DFT results

Formula  Space group  System  Method  Result
AgMg  P4/mmm  point defect Cd_Ag, under +1.5% of biaxial strain in the (001) plane, 1 in 16  DFT (PBE)  a-axis lattice constant 3.383 angstrom; cell length c 3.294 angstrom; mean dopant-site bond length (CN = 14) 3.125 angstrom; atomic volume change ΔΩ/Ω0 0.516 %
GaInS2  P-6m2  -  PBE+D3(BJ)  a-axis lattice constant 3.730 angstrom; cell length c 15.86 angstrom
ZrHfSe2Te2  P2/m  -  PBE+D3(BJ)  a-axis lattice constant 6.397 angstrom; b 3.759 angstrom; cell length c 6.590 angstrom; crystallographic density Dx 7.159 g/cm3; ⟨dNN⟩ 2.741 angstrom; β (conventional cell) 91.72 °
AlHf4N3  P63/mmc  -  DFT (PBE)  a-axis lattice constant 3.196 angstrom; cell length c 24.82 angstrom